Simulation summary

According to r²SCAN+rVV10, TiSeTe (C2/m) has a DOS within ~0.2 eV of EF of 0.282 states/eV per atom.